DFT results

KV2O13I3 [Ima2, No. 46]; r2SCAN; formation energy per atom: -1.26 eV per atom